| Formula | Space group | Theory | Result |
|---|---|---|---|
| Al3MoO6 | R-3 | HSE06 | largest atomic moment 1.24 μB; magnetisation 0.00 T |
| Th3Be2Si2C | R-3m | r2SCAN | net moment 0.00 μB/atom |
| RbCo2GeO6 | P312 | r2SCAN+rVV10 | bulk modulus 79 GPa |
| La5Pt2Pb | I4/mcm | PBE | energy of formation -0.80 eV/atom |
| PbLu2TiO6 | P21/m | r2SCAN | volume 14.6 Å³/atom |
| NaCl-type LaAs | - | r2SCAN | calculated least direct gap 0.41 eV |
| KLaO2 | R-3m | HSE06 | calculated band gap 5.23 eV |
| Cs2ZnBr4 | Pnma | r2SCAN+rVV10 | calculated band gap 4.49 eV |
| SrPdF4 | I4/mcm | HSE06 | calculated band gap 3.61 eV |
| Cs2ThF6 | P-3m1 | r2SCAN | energy of formation -3.79 eV/atom |
| K2MnCrS4 | I-4 | PBE | volume 26.2 Å³/atom |
| glaserite-type Tl2MoO4 | P-3m1 | r2SCAN | net moment 0.00 μB/atom |
| TiP2S6 | Fdd2 | r2SCAN | electronic permittivity by r2SCAN 5.54 |
| Li3PS4 | Pmn21 | r2SCAN | electronic permittivity by r2SCAN 3.87 |
| Tl2BaTe2 | R-3m | r2SCAN+rVV10 | shear modulus 14 GPa; Young's modulus 35 GPa |
| DyNi4B4 | R-3m | PBE | shear modulus 102 GPa; Young's modulus 264 GPa |